Computed values

PW6B95-D3(BJ)//ωB97X-D3(BJ) predicts that the ligand-exchange pathway from Pt(CH3)F5 + Al(CH3)3 to Pt(CH3)2F4 + Al(CH3)2F in the gas phase (remark: not checked against measurements; a species has a lower, rearranged form; a lower saddle may exist; strong spin-orbit coupling is left out; a species is a high-lying triplet, not what would really form) has an activation enthalpy at 298 K relative to the separated reactants on the triplet surface of -310.5 kJ mol⁻¹. r²SCAN gives an O atom (bonded to 3 In; 2.73 Å from the defect) at an O vacancy holding one H (charge -1; as H on metal; the missing O was bonded to 3 In and 1 Ga; nearest metals Ga at 1.7 Å, In at 1.9 Å, In at 2.4 Å, In at 2.5 Å and In at 3.6 Å) in amorphous indium gallium oxide with an atomic In:Ga ratio of 3:1 (remark: such values missed their lab check; a learned potential made the glass; it may ionize in a larger cell; metals trap two of the electrons, and in HSE06 such forms are almost never as stable as charge +1) a C_Q(¹⁷O) of 4.03 MHz and a quadrupolar asymmetry of 0.63. r2SCAN on r2SCAN+rVV10 geometries predicts that a surface Zr atom (bonded to 7 O, and to O of the adsorbate; 1.2 Å below the adsorbate-free surface's top heavy atom) beside intact adsorbed CoCp(CO)2 on hydroxylated monoclinic ZrO2(-111), with 4.5 bridging OH per nm² (coverage 0.75 per nm²) (remark: less sure, as electrons probably drifted into a level that the hole pulls down) has a Zr Bader charge (core-hole state, incl. hole charge) of 2.72 e. r²SCAN gives a Fe atom occupying an Al lattice site (Fe_Al) in luzonite Ga0.75Al0.25As (an ordered alloy) a number of unpaired electrons per defect of charge 0 of 5, a number of unpaired electrons per defect of charge -1 of 4, a m_loc(Fe), q = 0, PAW-sphere projection of 3.60 μ_B and a m_loc(Fe), q = -1, PAW-sphere projection of 3.28 μ_B. RPBE on r2SCAN geometries gives Be-for-Zr substitution in amorphous Ru50Zr50 (mean over sites) (remark: not checked against measurements; a learned potential made the glass; only 1 site gave a value; sites were chosen for an easy hop of the host's atom) a binding energy to a neighboring Zr vacancy (positive = attractive) of -0.14 eV and a vacancy-mediated migration barrier into an adjacent Zr vacancy of 0.22 eV. LAK on r2SCAN geometries predicts that an O atom (bonded to 4 In; to 3 In without the defect; 3.92 Å from the defect) at interstitial H (charge -1; as a hydroxyl; nearest metals In at 2.5 Å, In at 2.6 Å, In at 2.6 Å, In at 2.7 Å and In at 3.0 Å) in amorphous In2O3 (remark: such values missed their lab check; a learned potential made the glass; it may ionize in a larger cell; metals trap two of the electrons, and in HSE06 such forms are almost never as stable as charge +1; includes a lasting rearrangement of the glass) has a C_Q(¹⁷O) of 2.56 MHz. BEEF-vdW on rev-vdW-DF2 geometries gives an ordered monolayer of the silanetriol C12H25F3O3Si (O-H* + R-Si(OH)3 → O-Si(OH)2R* + H2O, R = 12,12,12-trifluorododecyl) on OH-terminated 4H-SiC(0001), one OH per outermost Si atom (remark: not checked against measurements; on the hexagonally stacked one of this polytype's two terraces; the silanes aren't cross-linked; a small difference, which magnifies errors) a ΔE_rxn per additional molecule for a coverage change from 3.49 to 4.07 nm⁻² (exothermic if negative) of -0.4 eV and a ΔE_rxn per additional molecule for a coverage change from 4.07 to 4.88 nm⁻² (exothermic if negative) of 4.7 eV. r²SCAN predicts that an unsupported 1.73-nm-thick nanosheet with (111) faces, made of AuAl2 (Fm-3m) (15 atomic layers, both faces Al-terminated and cut 0.87 Å above the next Au layer, 300 K, current along [1-21]) (remark: not checked against measurements) has a ballistic conductance per width G/W at -0.2 eV relative to the Fermi level of 13.9 G₀/nm, a ballistic conductance per width G/W at -0.1 eV relative to the Fermi level of 14.4 G₀/nm, a ballistic conductance per width G/W at +0.1 eV relative to the Fermi level of 14.0 G₀/nm and a ballistic conductance per width G/W at +0.2 eV relative to the Fermi level of 13.0 G₀/nm. r2SCAN with HSE06 band edges gives interstitial W in InAl3As4 (P-43m) (an ordered alloy) (remark: a lower state may be missing) a minimum stable charge q_min of 0.00 e. RPBE on rescaled r2SCAN geometries predicts that F bound to the C vacancy in WC (P-6m2) (F next to 6 W and 8 C, including the vacancy's formation, F taken from HF with release of H2, removed C referred to the pure element) (remark: not checked against measurements) has a solution energy without ZPE correction of 3.86 eV and a solution energy including r2SCAN zero-point energy of 3.82 eV. HSE gives a C atom occupying an Al lattice site next to a vacant O site (C_Al–Va_O) in sapphire (Al2O3) (net spin 1 μB at charge -2 and 0 μB at charge -3, in a metastable form at charge -2) (remark: it has rearranged away from the named sites; the same atoms are lower as another defect; one charge is never the lowest (negative U); such values missed their lab check) a Franck–Condon energy EFC in final charge state -3, from the ground-state geometry of initial charge state -2 of 5.04 eV. LDA on r2SCAN+rVV10 geometries predicts that an unsupported 8-cation-layer Hf0.5Zr0.5O2 (100) slab cleaved from the tetragonal P42/nmc phase (indexed on a 3.6 × 3.6 × 5.2 Å cell, Hf and Zr in alternate planes, with 1 × (3 O replaced by 2 N) on each face per 37 Å² cell) (remark: not checked against measurements) has an E_rel of the parent crystal (reference: bulk monoclinic P21/c) of 84.5 meV per cation. r2SCAN on r2SCAN+rVV10 geometries predicts that a surface O atom (bonded to 3 Hf, and to Cl of the adsorbate; 0.5 Å below the adsorbate-free surface's top heavy atom) beside intact adsorbed ClF3 on HfO2(-111) (monoclinic, clean surface) (coverage 0.76 per nm²) (remark: at best metastable, as a reacted form is lower) has a ground-state Bader charge of O of -1.12 e and an O Bader charge (core-hole state, incl. hole charge) of -0.73 e. PBEsol ΔSCF on r2SCAN+rVV10 geometries predicts that a surface O atom (bonded to Ga, and to W of the adsorbate; 0.3 Å below the adsorbate-free surface's top heavy atom) beside the adsorbed product of the step O-H* + WF6 → O-WF5* + HF on (010) β-Ga2O3 hydroxylated to 5.8 bridging and 5.8 terminal OH/nm² (coverage 0.73 per nm²) (remark: its lab check passed, but had no case like this; the product may have lower forms) has an O 1s core-level binding energy (CLBE, from the surface's pre-adsorption vacuum level, aligned to one measured peak) of 536.90 eV and a ΔBE(O 1s) vs. the substrate peak of 1.13 eV. ωB97M-V/C-PCM//B3LYP-D4 predicts that acid hydrolysis of the Si–N bond of SiF2-NH in the SiF2NH(SiH2NH) ring (silicon nitride cluster model) with H3O⁺ in aqueous solution (3 further explicit waters, etchant at 1 mol/L, direct path with no adduct) (remark: this method missed its lab check) has a free energy of the pre-reaction complex with respect to the isolated reactants at 25 °C of 39.9 kJ mol⁻¹ and a free energy of the product complex with respect to the isolated reactants at 25 °C of -113.5 kJ mol⁻¹. RPBE//rev-vdW-DF2 predicts that hydrogen loss from adsorbed CH3CH2I (CH3CH2I* → CH3CHI* + H*) on the Ru(0001) slab carrying 1.9 preadsorbed C5H4Me groups per nm² (1.59 nm² cell) (remark: not checked against measurements; an adsorbed state may be short-lived) has a surface reaction energy ΔE, each adsorbate in its own cell of 1.62 eV. PBEsol ΔSCF on r2SCAN+rVV10 geometries gives a C atom (in a molecule with no bond to the surface; bonded to 2 H, C and As; one of 3 alike) of intact adsorbed AsEt3 on α-cristobalite SiO2(101) with 4.9 Q³ silanols/nm² (coverage 0.61 per nm²) (remark: not checked against measurements) a core-level C 1s binding-energy shift (relative to C bonded to 2 H, C and As in gaseous AsEt3) of -0.03 eV. r2SCAN ΔSCF on r2SCAN+rVV10 geometries predicts that a Hf atom (bonded to 4 Cl, and to 2 O of the surface) of intact adsorbed HfCl4 on bare wurtzite ZnO(10-10) (coverage 0.75 per nm²) (remark: not checked against measurements; less sure for a transition metal in a compound) has an initial-state contribution to the Hf 4f7/2 core-level shift relative to Hf bonded to 4 Cl in gas-phase HfCl4 of -0.12 eV. r2SCAN-D4/SMD//B3LYP-D4 with no outer waters predicts that the aqueous conversion of [Sn(NO3)2(H2O)2] (roughly pentagonal pyramidal, singlet, ligand bound by 4 O) to [Sn(NO3)2(H2O)] (seesaw, singlet, ligand bound by 3 O) (balanced by liquid water; ligand, in any protonation state: nitrate) (remark: not checked against measurements) has a ΔG° at 25 °C of -1.9 kJ mol⁻¹. rev-vdW-DF2 gives Ir–CH3C(O)CHC(CH2)O bond cleavage in adsorbed Ir(CH3C(O)CHC(CH2)O) on Ir(100), with both fragments staying adsorbed (remark: the barrier may be too low, as DFT didn't follow the whole path) an Ir-O bond length in the transition state (breaking bond) of 3.24 angstrom, a ν‡ (magnitude of the imaginary frequency, fixed slab) of 48 cm^-1, a net QTAIM charge on the adsorbate in the transition state of -0.72 e and a zero-point vibrational energy correction to the forward reaction barrier of -0.02 eV. r²SCAN predicts that a Zn atom (bonded to 4 O; 2.86 Å from the defect) at an O vacancy (charge +2; the missing O was bonded to 2 In and 2 Zn; nearest metals In at 2.1 Å, Zn at 2.4 Å, In at 2.5 Å, Zn at 2.7 Å and Zn at 2.9 Å) in amorphous In-Ga-Zn oxide (In:Ga:Zn = 5:1:3) (remark: not checked against measurements; a learned potential made the glass; includes a lasting rearrangement of the glass; without the cell's charged background, about 0.2 eV higher per unit of positive charge; with the core hole its sign may differ) has a Zn 1s binding energy shift without final-state effects, relative to the Zn average in the defect-free film of -0.16 eV and a Zn 1s BE shift (initial state only, same atom, defective minus pristine) of -0.11 eV. r²SCAN gives Pt-for-W substitution in amorphous W36Si14N50 (mean over sites) (remark: not checked against measurements; a learned potential made the glass; other atoms move most in some hops; some hops don't start from their lowest state; only 2 sites gave a value; sites were chosen for an easy hop of the host's atom) a vacancy-mediated migration barrier into an adjacent W vacancy of 1.06 eV. BEEF-vdW on rev-vdW-DF2 geometries predicts that an ordered monolayer of the carboxylic acid C9H18O2 (R-COOH → RCOO* + ½ H2, R = octyl) on bare Rh(111) (4.02 molecules per nm², 1 per cell) (remark: not checked against measurements) has a SAM formation energy per molecule vs the unfunctionalized surface and gas-phase precursor (negative if exothermic) of -1.07 eV and a work function of the unfunctionalized surface of 5.35 eV. HSE predicts that a Si atom (bonded to 3 O at 1.58 to 1.60 Å and 1 F at 1.68 Å; bonded to the added F; 2.0 Å into the amorphous SiO2 from the interface at the Ga face (0001) of GaN) at an O vacancy with added F (charge 0; spin moment 1 μB; 1.0 Å into the amorphous SiO2 from the interface at the Ga face (0001) of GaN) in a stack of GaN capped with SiO2 on its polar surfaces (remark: one small model of the interface) has a q_Si (IAO, ground state) of 1.85 e. DFT-LDA predicts that SnSSe over HfSe2 (S, Sn and Se planes from the bottom up) under AbC AbC-to-AbC BcA sliding (sites lettered from the bottom, anions in capitals, strained to a common lattice) (remark: not checked against measurements) has an a-axis lattice constant of 3.685 angstrom. RPBE at r2SCAN's lattice gives a Si atom occupying a Ge lattice site next to a vacant Ge site (Si_Ge–Va_Ge) in rutile GeO2 (P4_2/mnm) (charge -2, C1 symmetry, atom: the defect's Si, with 6 O as neighbours) a highest single-atom vibrational wavenumber with all other atoms frozen of 514 cm^-1. r2SCAN+rVV10 with HSE06 band edges gives Sr on Mo's site in 2H-MoSe2 (P63/mmc) (in the growth that favours it most, with chemical potentials relative to the elements of -4.74 eV for Sr and -2.27 eV for Mo) (remark: not converged with the cell's size; not checked against measurements) a ΔEf(q = -1) with the Fermi energy at the VBM of 5.75 eV and a midgap formation energy of 5.06 eV. ωB97M-V/SMD//B3LYP-D4 gives the oxidative attack of H2O2 on the Si–Si bond of SiH(SiH3)2–SiH3 (a cluster representing silicon) in water (4 further explicit waters, etchant at 1 mol/L, multistep oxidation) (remark: this method missed its lab check; no saddle was found, so a constrained structure stands in for it) a G(TS1) − G(separated reactants) for Si–O formation at 25 °C of 105.6 kJ mol⁻¹. r²SCAN gives CdTe (F-43m) (in biaxial tension in (110), equal strains in the plane, free along its normal) a volumetric strain under a biaxial strain of 0.8% of 0.9 %, a volumetric strain under a biaxial strain of 2% of 2.2 %, a volumetric strain under a biaxial strain of 4% of 4.7 %, a volumetric strain under a biaxial strain of 6% of 7.4 %, a volumetric strain under a biaxial strain of 8% of 10.3 % and a volumetric strain under a biaxial strain of 10% of 13.5 %. r²SCAN gives C trapped at a vacancy of Si in WSi2 (I4/mmm) (remark: not checked against measurements) a log₁₀ cv for 50% C trapping at 100 °C (cv in vacancies per host atom) of -40.0, a log₁₀ cv for 50% C trapping at 400 °C (cv in vacancies per host atom) of -22.2 and a log₁₀ cv for 50% C trapping at 800 °C (cv in vacancies per host atom) of -14.0. r²SCAN gives InAs (F-43m) with N on 1.56% of the As sites (2.8×10²⁰ cm⁻³) (periodic array of neutral dopants, at the undoped r2SCAN+rVV10 lattice, no spin-orbit coupling) (remark: not checked against measurements; the doped cell's gap is inverted; the doped cell is a semimetal) a shift of the lowest split CBM level upon doping of -0.183 eV, an unfolded spectral weight of the lowest component of the split conduction band minimum of 86 %, a conduction band edge shift ΔEc on doping (second-lowest split level) of 0.782 eV and a spectral weight of the second-lowest level of the split conduction band edge of 11 %. PBE0-D3(BJ)/SMD//B3LYP-D4 predicts that the aqueous cleavage of the Ge-Ge bond of GeH-Ge at a corner of a ten-atom cage cut from germanium and capped with H, as on a (111) face (a cluster model of germanium) by water (3 further explicit waters, in pure water, direct path with no adduct) (remark: this method missed its lab check; the change with temperature is unreliable; rough, as its top isn't a saddle; ωB97M-V's barriers for Ge and SiGe are far above those from measured etch rates) has a log10 of the Eyring rate constant per bond (s⁻¹) in pure water at 80 °C of -13.4 and a log10 of the Eyring rate constant per bond (s⁻¹) in pure water at 160 °C of -10.0.